Computed values

Formula & Symmetry & Case & Theory & Remark & Result \\
\hline
SiO₂/Si(001) (model 2) & - & Si atom (bonded to 2 O at 1.64 to 1.65 Å and 2 Si at 2.39 to 2.41 Å; 1.6 Å from the defect's centre; 1.4 Å into the Si from the interface) at a regular Si-Si bond with added H (charge -1; 1.6 Å into the Si from the interface) in a stack & HSE06 ΔSCF & atoms' shifts narrowly missed their lab check; one small model of the interface; the frozen core made Si's shifts 12% too large in test molecules & ΔEB(Si 2p) referenced to the mean EB inside the Si without the defect 0.64 eV \\
diamond cubic silicon & Fd-3m & substitutional gold, charge -1, atom: Si with 3 Si at 2.31 to 2.35 Å and 1 Au at 2.38 Å, 2.4 Å from the defect & PBEsol ΔSCF on r²SCAN geometries & such values missed their lab check; the ground state's spin is unsure; one k-point can split like atoms by about 0.3 eV; the frozen core may make Si's shifts 10 to 20% too large & ΔBE(Si 2p) vs. defect-free bulk -0.74 eV \\
SiO₂/Si₃N₄ interface & - & Si atom (bonded to 4 N at 1.68 to 1.82 Å; 0.0 Å from the defect's centre; 6.4 Å into the amorphous Si3N4 from the interface) at a Si dangling bond (backed by three N) (charge +1; 6.4 Å into the amorphous Si3N4 from the interface) in a stack & PBEsol ΔSCF on HSE06 geometries & atoms' shifts narrowly missed their lab check; one small model of the interface; the frozen core made Si's shifts 12% too large in test molecules & ΔBE (Si 2p, same atom, with defect minus without) 1.33 eV; initial-state contribution to the Si 2p core-level shift relative to the same atom without the defect 1.36 eV; core-hole screening contribution to the Si 2p shift with respect to the same atom in the absence of the defect -0.03 eV \\
SiO₂/4H-SiC(11-20) interface & - & Si atom (bonded to 1 F at 1.58 Å and 3 C at 1.83 to 1.87 Å; bonded to the added F; 0.7 Å into the 4H-SiC from the interface) at a Si dangling bond (backed by three C) with added F (charge +1; spin moment 1 μB; at the interface) in a stack & HSE06 ΔSCF & atoms' shifts narrowly missed their lab check; one small model of the interface; the mean of any spin-split line; includes a wider rearrangement of the stack; the frozen core made Si's shifts 12% too large in test molecules & Si 2p CLS vs. the mean BE inside defect-free 4H-SiC 1.15 eV \\